According to MACE-MPA-0+D3(BJ) (machine-learned potential), lanthanum copper oxyselenide [P4/nmm, tetragonal] (biaxially strained by -2.4% in the (001) plane, cell otherwise fixed) has an energy relative to the unstrained structure of 14.72 meV atom⁻¹ and an average of the two in-plane principal stresses (tension taken as positive) of -5.990 GPa.